Simulation summary

[r2SCAN+rVV10] Ba2IrO6 (Fm-3m, #225): density of states N(E) averaged over approximately E_F ± 0.2 eV = 0.639 states/eV per atom
[BEEF-vdW] CaCo2Si2 (I4/mmm, #139): density of states N(E) averaged over approximately E_F ± 0.2 eV = 0.449 states/eV per atom